amorphous Ga2O3, Ga atom (bonded to 4 O; 3.12 Å from the defect) at an O vacancy (charge +2; the missing O was bonded to 3 Ga; nearest metals Ga at 2.1 Å, Ga at 2.2 Å, Ga at 3.0 Å, Ga at 3.1 Å and Ga at 3.3 Å) by r²SCAN (remark: not checked against measurements; a learned potential made the glass; without the cell's charged background, about 0.2 eV higher per unit of positive charge; with the core hole its sign may differ) → Ga 1s binding energy shift in the initial-state approximation, relative to the Ga mean in the pristine film 0.42 eV, initial-state Ga 1s core-level binding energy shift relative to the same atom in the defect-free structure 0.43 eV
amorphous In-Ga-Zn-O (In:Ga:Zn = 1:4:1), Ga atom (bonded to 4 O and 1 H; to 4 O without the defect; 2.16 Å from the defect) at interstitial H (charge -1; as H on metal; nearest metals Ga at 1.8 Å, In at 1.9 Å, Ga at 2.2 Å, Ga at 3.2 Å and Ga at 3.3 Å) by r²SCAN (remark: not checked against measurements; a learned potential made the glass; usually not the lowest form at this charge; includes a lasting rearrangement of the glass; without the cell's charged background, about 0.2 eV higher per unit of positive charge; with the core hole its sign may differ) → Ga 1s binding energy shift in the initial-state approximation, relative to the Ga mean in the pristine film 0.30 eV, initial-state Ga 1s core-level binding energy shift relative to the same atom in the defect-free structure 0.16 eV
amorphous In-Ga mixed oxide with a molar In-to-Ga ratio of 1:2, Ga atom (bonded to 5 O; 3.56 Å from the defect) at interstitial H (charge +1; as a hydroxyl; nearest metals Ga at 2.5 Å, In at 2.6 Å, Ga at 2.7 Å, Ga at 2.8 Å and In at 3.2 Å) by r²SCAN (remark: not checked against measurements; a learned potential made the glass; without the cell's charged background, about 0.2 eV higher per unit of positive charge; with the core hole its sign may differ) → Ga 1s binding energy shift in the initial-state approximation, relative to the Ga mean in the pristine film -0.04 eV, initial-state Ga 1s core-level binding energy shift relative to the same atom in the defect-free structure 0.09 eV
amorphous Ga-Zn mixed oxide with a molar Ga-to-Zn ratio of 1:1, Ga atom (bonded to 4 O; 3.34 Å from the defect) at interstitial H (charge +1; as a hydroxyl; nearest metals Zn at 2.3 Å, Zn at 2.3 Å, Ga at 2.4 Å, Zn at 2.5 Å and Ga at 3.0 Å) by r²SCAN (remark: not checked against measurements; a learned potential made the glass; without the cell's charged background, about 0.2 eV higher per unit of positive charge; with the core hole its sign may differ) → Ga 1s binding energy shift in the initial-state approximation, relative to the Ga mean in the pristine film -0.02 eV, initial-state Ga 1s core-level binding energy shift relative to the same atom in the defect-free structure 0.41 eV
amorphous Ga-Zn oxide (Ga:Zn = 5:1), Ga atom (bonded to 4 O; 3.97 Å from the defect) (the higher in shift of 2 such) at an O vacancy (charge 0; the missing O was bonded to 3 Ga and 1 Zn; nearest metals Ga at 1.6 Å, Ga at 1.8 Å, Ga at 2.1 Å, Zn at 2.7 Å and Ga at 3.5 Å) by r²SCAN (remark: not checked against measurements; a learned potential made the glass; with the core hole its sign may differ) → Ga 1s binding energy shift in the initial-state approximation, relative to the Ga mean in the pristine film 0.04 eV, initial-state Ga 1s core-level binding energy shift relative to the same atom in the defect-free structure -0.04 eV